Computed values

compound & system & method & nearest-neighbor Zn-Rh distance (shortest) [Å] & Bader charge on the zinc solute [e] & additional expansion perpendicular to the boundary plane vs. the clean boundary [Å] \\
\hline
Zn at the Σ5 CSL twist boundary on the (001) plane of fcc Rh & substituted for Rh, areal solute concentration 1.38 atoms/nm² & r2SCAN & 2.47 & 0.47 & -0.01 \\